orthorhombic NiScP in Pnma
functional: r²SCAN
magnetization M: 0.0 μB/atom

orthorhombic RuTh in Cmcm
functional: PBE
magnetization M: 0.0 μB/atom

hexagonal PtTmP in P-6m2
functional: r²SCAN
remark: 4f moments left out
magnetization M: 0.0 μB/atom

orthorhombic calcium magnesium silicide (CaMgSi) in Pnma
functional: r²SCAN
magnetization M: 0.0 μB/atom

tetragonal Ga5CoDy in P4/mmm
functional: r²SCAN
remark: 4f moments left out
magnetization M: 0.0 μB/atom

orthorhombic ThSiTe in Imm2
functional: r2SCAN+rVV10
magnetization M: 0.0 μB/atom

Eu2SF2 in P-3m1
functional: r²SCAN
remark: the magnetic order is undecided
magnetization M: 2.8 μB/atom

tetragonal CdCuTi2 in P4mm
functional: PBEsol
magnetization M: 0.0 μB/atom

trigonal Rh11Lu4Cs2 in P-3m1
functional: PBE
magnetization M: 0.0 μB/atom

trigonal Zr2CBi2 in P-3m1
functional: r²SCAN
magnetization M: 0.0 μB/atom

Rb2Sn2O3 in Imma
functional: r²SCAN
magnetization M: 0.0 μB/atom

CsPdTe in P21/c
functional: r2SCAN+rVV10
magnetization M: 0.0 μB/atom

orthorhombic AlZn2CsS4 in Ima2
functional: r2SCAN+rVV10
magnetization M: 0.0 μB/atom

trigonal Ac2PbI2 in P-3m1
functional: vdW-DF-cx
magnetization M: 0.0 μB/atom

orthorhombic scandium oxyfluoride (ScOF) in Pca21
functional: r2SCAN+rVV10
magnetization M: 0.0 μB/atom

SnNbS2 in P-3m1
functional: r²SCAN
magnetization M: 0.0 μB/atom

Sr2YSbO6 in C2/m
functional: r²SCAN
magnetization M: 0.0 μB/atom

tetragonal Ga2IrLaGe in I4mm
functional: r²SCAN
magnetization M: 0.0 μB/atom

ThRhZn in Pnma
functional: r²SCAN
magnetization M: 0.0 μB/atom

tetragonal Cd2Cs3Cl2F5 in I4/mmm
functional: PBEsol
magnetization M: 0.0 μB/atom

tetragonal Pt4PdMg4 in I4/mmm
functional: r²SCAN
magnetization M: 0.0 μB/atom

cubic Rh2CaSb in Fm-3m
functional: r²SCAN
magnetization M: 0.2 μB/atom

monoclinic Ta3Li11O12F2 in C2/m
functional: r2SCAN+rVV10
magnetization M: 0.0 μB/atom

tetragonal Zn5Cs2O6 in P-4m2
functional: r2SCAN+rVV10
magnetization M: 0.0 μB/atom